Calculated properties

trigonal Sr2CoZnO2Se2 (P3m1), uniaxially strained by -0.5% along [11-20]
functional: DFT-HSE06
remark: not the ground state
mean transverse strain ε_trans: 0.156 %